aminated monoclinic HfO2(001) with 3.8 × 10¹⁴ cm⁻² bridging NH2 and 3.8 × 10¹⁴ cm⁻² bridging OH, HfCl4 adsorbed on a full inhibitor layer of aniline (bound by aniline + NH2* → C6H6N* + NH3; 3.8 per nm²), less one molecule per cell,, simulation cell cross-section 1.06 nm² by r2SCAN+rVV10 (remark: the slab has a lower form) -> minimum interatomic distance between Cl of the adsorbed molecule and Hf of the substrate surface 2.71 Å, minimum interatomic distance between Hf of the adsorbed molecule and N of the substrate surface 2.41 Å, minimum interatomic distance between Hf of the adsorbed molecule and O of the substrate surface 2.09 Å, height of the precursor Hf atom above the topmost heavy atom of the undisturbed layer -2.5 Å, Bader net charge of the adsorbate -0.12 e
clean Ru(0001), reaction HfCl4 → HfCl3* + Cl* at a full inhibitor layer of 1,3-diisopropylimidazol-2-ylidene (bound by IiPr → C9H15N2* + ½ H2; 1.9 per nm²), less one molecule per cell,, simulation cell cross-section 1.57 nm² by rev-vdW-DF2//r2SCAN+rVV10 (remark: not checked against measurements) -> transition-state energy referenced to the reactants at infinite separation -2.65 eV, activation barrier relative to the adsorbed state 0.09 eV, change in transition-state energy due to the inhibitor (inhibited − uninhibited, most favorable site on each) -0.33 eV, ΔE_rxn (separated reactants → adsorbed products) -2.73 eV
TiN(100) (clean surface), tris(cyclopentadienyl)lanthanum adsorbed on a full inhibitor layer of butanethiol (bound by BuSH → C4H9S* + ½ H2; 5.6 per nm²), less one molecule per cell,, supercell area 1.78 nm², p_gas = 10 Pa by transition-state theory on optB88-vdW//r2SCAN+rVV10 (remark: not checked against measurements; the reference layer relaxed to a lower form; with estimated vibrations) -> log10(equilibrium coverage) of the molecularly adsorbed species at 250 °C, as a fraction of sites and with reactions neglected -3.1
model native oxide of Mo: a-MoO3, 4.1 OH nm⁻², reaction O-H* + HfCl4 → O-HfCl3* + HCl at a full inhibitor layer of bis(dimethylamino)dimethylsilane (bound by SiMe2(NMe2)2 + H* → SiC4H12N* + C2H7N; 2.0 per nm²), less one molecule per cell,, supercell area 1.46 nm², p_gas = 10 Pa by transition-state theory on rev-vdW-DF2//r2SCAN+rVV10 (remark: not checked against measurements; an unconfirmed saddle; one patch of a glass that a learned potential made; with estimated vibrations) -> Arrhenius activation energy of the surface reaction starting from the adsorbed state at 250 °C 0.44 eV, log k (base 10, k in s⁻¹) for the surface reaction from the adsorbed state at 250 °C 8.9, log10 of the back-reaction rate constant in s⁻¹ at 250 °C 12.3, log10 of the probability of reaction per gas-surface collision at 250 °C -0.1
hydroxylated monoclinic ZrO2(-111), with 4.5 bridging OH per nm², reaction O-H* + Zr(NMe2)4 → O-Zr(NMe2)3* + HNMe2 (Zr(NMe2)4 = tetrakis(dimethylamido)zirconium) at a full inhibitor layer of aniline (bound by aniline + OH* → C6H6N* + H2O; 2.3 per nm²), less one molecule per cell,, 1.33 nm² cell by r2SCAN+rVV10 (remark: other bonds change too) -> net Bader charge of the reacting H atom at the TS 0.55 e, net Bader charge of the reacting Zr atom at the TS 2.55 e, net Bader charge of the reacting N atom at the TS -1.24 e
clean W(110), bis(acetylacetonato)dioxomolybdenum adsorbed on a full inhibitor layer of (dimethylamino)trimethylsilane (bound by SiMe3(NMe2) → SiC5H14N* + ½ H2; 2.0 per nm²), simulation cell cross-section 1.48 nm² by transition-state theory on rev-vdW-DF2//r2SCAN+rVV10 (remark: not checked against measurements; the inhibitors move aside, over an unknown barrier; with estimated vibrations) -> molecular desorption activation energy from the local Arrhenius slope at 250 °C 2.23 eV, log10(k_des/s⁻¹) for molecular desorption at 150 °C -3.7, log10(k_des/s⁻¹) for molecular desorption at 250 °C 1.4, log10(k_des/s⁻¹) for molecular desorption at 350 °C 4.8
SiO2(101) (α-cristobalite, 4.9 surface Cl/nm²), reaction RuCp2 → Ru(C5H5)* + C5H5* (opening one of the surface's Si-O bonds; RuCp2 = bis(cyclopentadienyl)ruthenium), simulation cell cross-section 1.63 nm² by r2SCAN+rVV10 (remark: other bonds change too) -> d(Ru–O) of the new bond in the product 2.13 Å, d(C–Si) of the new bond in the product 1.87 Å
bare amorphous Al2O3 substrate, tricarbonyl(trimethylenemethane)ruthenium adsorbed on a full inhibitor layer of (dimethylamino)trimethylsilane (bound by SiMe3(NMe2) → SiC4H12N* + CH3*; 0.9 per nm²), simulation cell cross-section 1.11 nm² by ωB97M-V//r2SCAN+rVV10 (remark: not checked against measurements; one patch of a glass that a learned potential made) -> molecular adsorption energy (negative if bound) -0.96 eV
clean Cu(111), reaction [C4H9S]* + SiH2(NEt2)2 → NEt2* + [C4H9S]SiH2(NEt2) (SiH2(NEt2)2 = bis(diethylamino)silane) at a full inhibitor layer of butanethiol (bound by BuSH → C4H9S* + ½ H2; 6.1 per nm²), supercell area 1.48 nm², p_gas = 10 Pa by transition-state theory on optB88-vdW//r2SCAN+rVV10 (remark: not checked against measurements; a surface atom is drawn up, over an unknown barrier; from a constrained structure, not a true saddle; with estimated vibrations) -> log k (base 10, k in s⁻¹) for the surface reaction from the adsorbed state at 250 °C -16.4
clean Mo(110), reaction [C6H12BO2]* + MoCl5 → Cl* + [C6H12BO2]MoCl4* at a full inhibitor layer of pinacolborane (bound by HBpin → BC6H12O2* + ½ H2; 2.6 per nm²), supercell area 1.54 nm², p_gas = 10 Pa by transition-state theory on rev-vdW-DF2//r2SCAN+rVV10 (remark: not checked against measurements; each molecule is taken to wait as the bound ion; from a constrained structure, not a true saddle; its electronic state is in doubt; the adsorbed precursor is ionized, so this holds only at about one per cell; the top is only an upper limit; the top may be a constrained point on the way into the layer; with estimated vibrations) -> log₁₀ of the net reaction rate per surface site (s⁻¹) at 250 °C, side reactions ignored -1.4, log₁₀ of the net reaction rate per surface site (s⁻¹) at 400 °C, side reactions ignored 1.3, log₁₀ of the net reaction rate per surface site (s⁻¹) at 550 °C, side reactions ignored 0.8
bare Pt(111), reaction C2H3O2* → C2H2O + HO* at a full inhibitor layer of acetic acid (bound by AcOH → C2H3O2* + ½ H2; 7.2 per nm²), 1.67 nm² cell by r2SCAN+rVV10 (remark: this method missed its lab check on layers' densities and losses; a higher saddle may lie on the way; the saddle may be that of another motion) -> energy barrier to reaction 3.59 eV
model of the native oxide film on cobalt, wurtzite CoO(0001) with bridging OH at a surface density of 5.7 nm⁻², reaction [C4H9O3P]* + Ru(tmm)(CO)3 → [C4H9O3P]Ru(tmm)(CO)2* + CO (Ru(tmm)(CO)3 = tricarbonyl(trimethylenemethane)ruthenium) at a full inhibitor layer of butylphosphonic acid (bound by BuPO3H2 → PC4H10O3* + H*; 2.8 per nm²), less one molecule per cell,, simulation cell cross-section 1.40 nm² by rev-vdW-DF2//r2SCAN+rVV10 (remark: not checked against measurements; this method nearly closes the oxide's gap) -> ΔE_rxn (separated reactants → adsorbed products) 0.68 eV, reaction energy from the separated reactants to the separated products 0.77 eV